First-principles data

Within HSE06, LaPd₄Al₃ (space group C2/m, no. 12) is found to have an average DOS within approximately ±0.2 eV of the Fermi level of 0.376 states/eV per atom.
Hg₃ZnSTe₃ (space group R3m, no. 160) (applied [112̄0]–[0001] shear of +3.6%) was studied in r2SCAN, where its calculated minimum direct band gap equals 0.344 eV.
Within PBEsol, Mn2FeNi2CoAl2 (space group P-4m2) is found to have a bulk modulus B0 of 196 GPa.
Fe₅Si (space group P6̄2m, no. 189) (ε_biax = +1% in the (0001) plane, all other strains zero) was studied in PBEsol, where its mean NN distance equals 2.438 angstrom, its distance from silicon to the closest atom in its first coordination shell equals 2.436 angstrom and its maximum first-shell Si–neighbour separation r_max equals 2.463 angstrom.
Within PBEsol, SrBiFeTiO₆ (space group R3, no. 146) (remark: not the ground state) is found to have a mean atomic volume of 12.2 Å³/atom.
Within HLE17, Rb₃SiTe₃ (space group C2/m, no. 12) is found to have a conduction-band effective mass of 0.69 m_0.
Within evGW0@r2SCAN, Cl (space group Cmce, no. 64) (at 1.5 GPa) is found to have a calculated band gap Eg of 6.19 eV.
C₇H₉NO₂S (space group P1, no. 1) was studied in r2SCAN+rVV10 (remark: doubtful), where its conduction-band effective mass equals 1.82 m_0.
PtNiAl₂ (space group Pm3̄m, no. 221) was studied in vdW-DF2 (remark: doubtful: it includes the strain energy of another functional's geometry), where its relative energy vs. Fm3̄m ordering equals 10.17 meV per atom.
CuAsTe (space group Pbcn, no. 60) was studied in r2SCAN, where its mean atomic volume equals 24.7 Å³/atom.
Within PBEsol, Sr₂ZrPbO₆ (space group R3, no. 146) is found to have a conduction-band effective mass of 0.50 m_0.
Within MN12-SX, Ir₂PbB₂ (space group I4/mmm, no. 139) is found to have a calculated band gap Eg of 0.00 eV.
TaNb2Si6 (space group P1) was studied in r2SCAN, where its heat of formation equals -0.51 eV/atom.
Within TASK, LaCr₂AlO₆ (space group R3, no. 146) (remark: not the ground state) is found to have a largest local spin magnetic moment μ_spin of 3.036 Bohr magnetons.
C₁₀H₂₂MgN₄O₁₆P₄ (space group P1̄, no. 2) was studied in HSE06+D3(BJ), where its calculated band gap Eg equals 5.69 eV.
Rh₄NiAgAl₆ (space group C2/m, no. 12) was studied in r2SCAN, where its bulk modulus B0 equals 185 GPa.